Calculations on Al-doped Σ5 (210)[001] symmetric tilt grain boundary in fcc Rh (substituting for Rh, 1.24 solute atoms per nm²) with PBEsol + Landauer transport (remark: the same calculation in r2SCAN missed its lab check on pure metals' clean boundaries; may not be converged) yield an impurity-induced excess boundary resistance (resistance × area) of 0.074 fΩ m², a RA product of 0.391 fΩ m², a 1 − T̄ (T̄ = mean electron transmission probability) of 47.8 % and a ballistic Landauer conductance per unit area of 1.222 ×10¹⁵ S/m².

With RPBE//r2SCAN+rVV10, we obtain for the reaction TiBr4 → TiBr3* + Br* on clean Cu(111) (0.88 nm² cell) (remark: not checked against measurements) a final-state energy with products adsorbed, relative to reactants at infinite separation of 0.39 eV.

Calculations on B replacing Ga in indium gallium zinc oxide (space group R3m, No. 160) with DD-RSH-CAM (remark: the host's gap may be too wide) yield a charge-state transition level (1+/0) referenced to the VBM of 2.45 eV and a charge-state transition level (1+/0) under the CBM of 2.02 eV.

With PBEsol on HSE06 geometries, we obtain for Ag on Si's site in diamond cubic Si (space group Fd-3m) (charge -2, spin 1/2, about C1 symmetry, nucleus: Si with 4 Si at 2.35 to 2.36 Å, 3.84 Å from the atom with the most spin) (remark: the isotropic part lacks core polarization) a Si-29 contact hyperfine constant of -18.8 MHz and a ²⁹Si dipolar hyperfine coupling T (A∥ = a_iso + 2T) of -2.35 MHz.